1. potassium metaniobate (Amm2), strained +2.25% in shear between [001] and [100]: r2SCAN energy relative to the unstrained cell 1.613 meV/atom, shear stress 1.875 GPa
2. InAlWO6 (P-31c), +3% (0001) biaxial strain, out-of-plane dimension fixed: PBEsol energy relative to the unstrained cell 27.60 meV/atom, mean in-plane stress, positive in tension 12.55 GPa
3. ScIn3GaN5 (R3m), (0001) plane strained biaxially by -0.75%: PBEsol energy relative to the unstrained cell 1.446 meV/atom, mean in-plane stress, positive in tension -2.166 GPa
4. Si3Ge2Sn (I-4m2), +2.4% [001] uniaxial strain: r2SCAN energy relative to the unstrained cell 4.263 meV/atom, uniaxial stress, positive in tension 2.583 GPa
5. L12 Pt3Sn (Pm-3m), +1% biaxial strain in the (111) plane, other dimensions held: MACE-MPA-0 (machine-learned potential) energy relative to the unstrained cell 4.529 meV/atom, mean in-plane stress, positive in tension 4.240 GPa
6. Sc2RuPt (P4/mmm), (100) plane strained biaxially by +2%: PET-OMAD-S (machine-learned potential) energy relative to the unstrained cell 9.737 meV/atom, mean in-plane stress, positive in tension 4.613 GPa
7. Mg4SeTe3 (R3m), (0001) plane strained biaxially by -2.4%: MACE-MPA-0 (machine-learned potential) energy relative to the unstrained cell 8.897 meV/atom, mean in-plane stress, positive in tension -1.908 GPa
8. Cd4Hg2S3TeSe2 (Cm), -3.6% (001) biaxial strain, out-of-plane dimension fixed: SevenNet-0 (machine-learned potential) energy relative to the unstrained cell 24.77 meV/atom, mean in-plane stress, positive in tension -4.035 GPa